Simulation summary

With DFT (PBEsol), we obtain for C14 YOs2 in P63/mmc a density of electronic states g(E) within roughly 0.4 eV on either side of the Fermi level of 0.931 states/eV per atom.